- CdGe₂I₆ (P-3m1), sheared by +0.75% between the [11-20] and [1-100] axes: LDA (remark: doubtful) electron effective mass 0.54 m_e
- TiO₂ (Fd-3m), (110) plane strained biaxially by -1.5%: GLLB-SC electron effective mass 1.14 m_e; vs measured: unstrained TiO2 (anatase, I41/amd): electron mass = 1 m_e (smallest effective mass, slightly oxygen-deficient)
- SnO₂, atomically thin sheet, in-plane uniaxial ε = +2%, ⊥ shortest lattice translation, other dimensions kept constant: GGA-PBEsol electron effective mass 0.35 m_e
- bixbyite In2O3 (Ia-3), -2% biaxial strain in the (001) plane: r²SCAN electron effective mass 0.20 m_e; vs measured: unstrained In2O3 (Ia-3): electron mass = 0.3 m_e (density-of-states)
- K2CoI4 (P21/m), +1.6% biaxial strain in the (001) plane: GGA-PBEsol (remark: doubtful) electron effective mass 2.50 m_e
- Ta₂O₅ (Pmmn), (100) plane strained biaxially by -0.5%: GGA-PBEsol electron effective mass 0.40 m_e
- MgPbHfTiO₆ (F-43m): AM05 electron effective mass 0.46 m_e
- ordered LiBaP₀.₅As₀.₅ (Pmm2): GGA-PBE electron effective mass 0.15 m_e
- Y₂ZnZrO₆ (P2₁/c): GGA-PBEsol (remark: doubtful) electron effective mass 0.95 m_e
- LaScO₃ (C2/m), 6 GPa: GGA-PBE (remark: doubtful) electron effective mass 1.50 m_e
- ordered Mg₀.₅Cd₀.₅WO₄ (P2), +2.4% strain applied along the [001] axis: GGA-PBEsol electron effective mass 2.63 m_e
- ordered CsTa₀.₅Nb₀.₅O₃ (P4/mmm): GGA-PBE (remark: doubtful) electron effective mass 0.41 m_e
- alpha-CsPbBr₃, -1.6% strain applied along the [111] axis: GLLB-SC electron effective mass 0.25 m_e
- MgZn₅O₆ (Cm), (001) plane strained biaxially by -0.8%: LDA electron effective mass 0.18 m_e
- ordered CuIn₀.₅Al₀.₅O₂ (Imm2): GGA-PBEsol electron effective mass 0.54 m_e
- In2Ga2SSe3, sheet, +0.75% biaxial strain in its plane: RPBE electron effective mass 0.22 m_e
- Al₃AsSb₂ (Cm): GGA-PBE electron effective mass 0.11 m_e
- ordered W₀.₅Mo₀.₅SeTe (P3m1): r2SCAN+rVV10 electron effective mass 0.46 m_e
- Ruddlesden-Popper Sr₂ZrO₄, -2.4% strain applied along the [001] axis: WC (remark: doubtful) electron effective mass 0.50 m_e
- YScO₃ (P3m1): GGA-PBEsol electron effective mass 0.95 m_e
- Ba₄PbSn₅O₁₅ (P4/mmm), sheared by +4.5% between the [100] and [001] axes: r²SCAN electron effective mass 0.22 m_e
- CuGaBr4 (C2/m): PBE+D3(BJ) (remark: doubtful) electron effective mass 0.45 m_e
- ZnInGaTe₄ (C2), (001) biaxial strain, ε∥ = +3%, ε⊥ = 0: LAK (remark: doubtful) electron effective mass 0.14 m_e
- BaSr₂Cl₆ (P-6), (0001) plane strained biaxially by -3%: GGA-PBEsol electron effective mass 0.55 m_e